K₈At₅Br₃ (space group No. 166) was studied in r²SCAN+rVV10, where its mean atomic volume equals 41.9 Å³/atom.
A (1 0 0)-oriented surface of Ti₂Mn₂CoIrSi₂ (space group No. 115) (outermost layer TiMnCoSi, subsurface TiMnIrSi, from the bulk band edges) was studied in HSE06, where its IP equals 4.38 eV.
Within r2SCAN, Niᵢ migration in C (space group No. 227) (diamond-cubic, neutral) is found to have a ΔE_m for 3D migration of 0.42 eV.
Within r2SCAN, a (1 0 0)-oriented surface of Nb₄FeSi (space group No. 124) (outermost layer a half-occupied layer of Si, subsurface Nb) is found to have a surface energy σ of 2.65 J/m².